RhNi₂S₄ in Imma, (011) surface, top layer Rh, then Ni by r2SCAN -> WF 4.28 eV